Computed values

PBEsol+D3(BJ)-ATM run on Heusler TiPd2Sn (space group Fm-3m) finished: ΔH_f = -0.7 eV per atom
BEEF-vdW run on Rh₂InSn₃ (space group Fmm2) finished: ΔH_f = -0.4 eV per atom
LDA run on LiTiIrSn (space group F-43m) finished: ΔH_f = -0.7 eV per atom
PBEsol run on Ni₅AuSn₆ (space group R3̄) finished: ΔH_f = -0.3 eV per atom
LDA run on TiMo2Se6 (space group P3m1) (remark: doubtful: it includes the strain energy of another functional's geometry) finished: ΔH_f = -0.8 eV per atom
PBEsol+D3(BJ) run on Mg₂Al₂Se₅ (space group P3̄m1) finished: ΔH_f = -1.0 eV per atom
HSE06 run on V₅Pb (space group Cmmm) finished: ΔH_f = 0.1 eV per atom
r²SCAN run on Ce₃AlN (space group Pm3̄m) (remark: doubtful) finished: ΔH_f = -0.9 eV per atom
BEEF-vdW run on BeInAlSe₄ (space group I4̄) finished: ΔH_f = -0.7 eV per atom
PBEsol run on Pt2AuCu5 (space group I4/mmm) finished: ΔH_f = -0.1 eV per atom
r2SCAN+D3(BJ) run on Zr₂TiSe₄Te₂ (space group C2/m) finished: ΔH_f = -1.3 eV per atom
LDA run on SrCaBr₂ (space group R3̄m) finished: ΔH_f = -1.7 eV per atom
AM05 run on Sn3Si6C (space group Imm2) (remark: doubtful: it includes the strain energy of another functional's geometry) finished: ΔH_f = 0.4 eV per atom
PET-OMat-S (machine-learned potential) run on Ta₂Nb₂W₄B₃C (space group Cm) finished: ΔH_f = -0.3 eV per atom
LDA run on TiPtGe (space group P6₃/mmc) (remark: doubtful: it includes the strain energy of another functional's geometry) finished: ΔH_f = -0.8 eV per atom
rev-vdW-DF2 run on In₅P₄Sb (space group R3m) (remark: doubtful: it includes the strain energy of another functional's geometry) finished: ΔH_f = -0.1 eV per atom